Simulation summary

1. dissociation of WOBr2 into WBr2 and O in the gas phase: CCSD(T)//ωB97X-D3(BJ) (remark: not checked against measurements; some of this molecule's thresholds have a large triples correction; a ground state's spin is unsure) bond dissociation energy at 0 K 7.71 eV
2. Lu–O bond in gas-phase LuO: r²SCAN-D4//ωB97X-D3(BJ) (remark: not checked against measurements; includes a large, rough spin-orbit shift; an atom's spin-orbit lowering may be too small) bond dissociation energy at 0 K 7.11 eV
3. gas-phase dissociation Mo(NtBu)2(NMe2) → Mo(NtBu)(NMe2) + NtBu: B2GP-PLYP-D3(BJ)//ωB97X-D3(BJ) (remark: not checked against measurements) bond dissociation energy at 0 K 5.28 eV
4. IrBr(CO) + CO dissociation channel of the isolated IrBr(CO)2 molecule: CCSD(T)//ωB97X-D3(BJ) (remark: not checked against measurements; includes a large, rough spin-orbit shift) bond dissociation energy at 0 K 2.57 eV
5. gas-phase dissociation TaCl4(NHtBu) → TaCl3(NHtBu) + Cl: B2GP-PLYP-D3(BJ)//ωB97X-D3(BJ) (remark: not checked against measurements) bond dissociation energy at 0 K 3.83 eV
6. the gas-phase dissociation CdS → Cd + S: CCSD(T)//ωB97X-D3(BJ) (remark: not checked against measurements) bond dissociation energy at 0 K 0.99 eV
7. the gas-phase dissociation RhCp(C2H4)2 → Rh(C2H4)2 + Cp: B2GP-PLYP-D3(BJ)//ωB97X-D3(BJ) (remark: not checked against measurements) bond dissociation energy at 0 K 3.82 eV
8. dissociation of H2SO4 into HOSO3 and H in the gas phase, parent molecule: sulfuric acid: PBE0-D3(BJ)//ωB97X-D3(BJ) (remark: not checked against measurements) bond dissociation energy at 0 K 4.41 eV
9. GaCl2 + NC4H8 dissociation channel of the isolated GaCl2(NC4H8) molecule, ligand: pyrrolidino: PBE0-D3(BJ)//ωB97X-D3(BJ) (remark: not checked against measurements) bond dissociation energy at 0 K 2.94 eV
10. the gas-phase dissociation SeCl(OEt) → SeCl + OEt: PBE0-D3(BJ)//ωB97X-D3(BJ) (remark: not checked against measurements; a structure keeps a stray imaginary mode) bond dissociation energy at 0 K 2.19 eV
11. gas-phase dissociation GeCl3(NHMe) → GeCl2(NHMe) + Cl: r²SCAN-D4//ωB97X-D3(BJ) (remark: not checked against measurements) bond dissociation energy at 0 K 3.69 eV
12. gas-phase dissociation MoMe2 → MoMe + CH3: ωB97M-V//ωB97X-D3(BJ) (remark: not checked against measurements) bond dissociation energy at 0 K 2.36 eV
13. gas-phase dissociation IrMe(CO)2 → IrMe(CO) + CO: B2GP-PLYP-D3(BJ)//ωB97X-D3(BJ) (remark: not checked against measurements) bond dissociation energy at 0 K 2.06 eV
14. gas-phase dissociation SnH(OMe)3 → Sn(OMe)3 + H: PBE0-D3(BJ)//ωB97X-D3(BJ) (remark: not checked against measurements) bond dissociation energy at 0 K 2.81 eV
15. gas-phase dissociation Te(iPr) → Te + iPr: PBE0-D3(BJ)//ωB97X-D3(BJ) (remark: not checked against measurements; a structure keeps a stray imaginary mode) bond dissociation energy at 0 K 2.06 eV
16. gas-phase dissociation LaCl3(OMe2) → LaCl2(OMe2) + Cl: r²SCAN-D4//ωB97X-D3(BJ) (remark: not checked against measurements) bond dissociation energy at 0 K 5.50 eV
17. dissociation of SiH(SiH3)2 into Si(SiH3)2 and H in the gas phase: B2GP-PLYP-D3(BJ)//ωB97X-D3(BJ) (remark: not checked against measurements) bond dissociation energy at 0 K 3.08 eV
18. the gas-phase dissociation MoO2I2 → MoO2I + I: r²SCAN-D4//ωB97X-D3(BJ) (remark: not checked against measurements) bond dissociation energy at 0 K 3.04 eV
19. dissociation of GeFBr into GeBr and F in the gas phase: CCSD(T)//ωB97X-D3(BJ) (remark: not checked against measurements) bond dissociation energy at 0 K 5.38 eV
20. dissociation of TaO2H into TaO2 and H in the gas phase: PBE0-D3(BJ)//ωB97X-D3(BJ) (remark: not checked against measurements) bond dissociation energy at 0 K 2.90 eV
21. ZrF3 + OH dissociation channel of the isolated ZrF3(OH) molecule: B2GP-PLYP-D3(BJ)//ωB97X-D3(BJ) (remark: not checked against measurements) bond dissociation energy at 0 K 5.56 eV
22. dissociation of ScCl3(CO) into ScCl2(CO) and Cl in the gas phase: ωB97M-V//ωB97X-D3(BJ) (remark: not checked against measurements) bond dissociation energy at 0 K 4.78 eV
23. the gas-phase dissociation NbMe3 → NbMe2 + CH3: r²SCAN-D4//ωB97X-D3(BJ) (remark: not checked against measurements) bond dissociation energy at 0 K 2.63 eV
24. gas-phase dissociation ZrCl3(OiPr) → ZrCl2(OiPr) + Cl: PBE0-D3(BJ)//ωB97X-D3(BJ) (remark: not checked against measurements) bond dissociation energy at 0 K 4.98 eV
25. SiH(NH2)2 + NH2 dissociation channel of the isolated SiH(NH2)3 molecule: CCSD(T)//ωB97X-D3(BJ) (remark: not checked against measurements) bond dissociation energy at 0 K 4.75 eV
26. gas-phase dissociation AlBr3(NHMe2) → AlBr2(NHMe2) + Br: r²SCAN-D4//ωB97X-D3(BJ) (remark: not checked against measurements) bond dissociation energy at 0 K 4.52 eV
27. gas-phase dissociation ZrCl2(OtBu) → ZrCl2 + OtBu: B2GP-PLYP-D3(BJ)//ωB97X-D3(BJ) (remark: not checked against measurements) bond dissociation energy at 0 K 5.56 eV
28. ZrCl3 + CF3 dissociation channel of the isolated Zr(CF3)Cl3 molecule: B2GP-PLYP-D3(BJ)//ωB97X-D3(BJ) (remark: not checked against measurements) bond dissociation energy at 0 K 2.78 eV
29. gas-phase dissociation Rh(OMe)3 → Rh(OMe)2 + OCH3: r²SCAN-D4//ωB97X-D3(BJ) (remark: not checked against measurements) bond dissociation energy at 0 K 2.37 eV
30. gas-phase dissociation tBuSH → tBu + SH, parent molecule: tert-butanethiol: ωB97M-V//ωB97X-D3(BJ) (remark: not checked against measurements) bond dissociation energy at 0 K 3.04 eV
31. gas-phase dissociation W(NtBu)2(NMe2)2 → W(NtBu)(NMe2)2 + NtBu: B2GP-PLYP-D3(BJ)//ωB97X-D3(BJ) (remark: not checked against measurements) bond dissociation energy at 0 K 5.71 eV
32. dissociation of AsH2(SiH3) into AsH(SiH3) and H in the gas phase: PBE0-D3(BJ)//ωB97X-D3(BJ) (remark: not checked against measurements) bond dissociation energy at 0 K 3.01 eV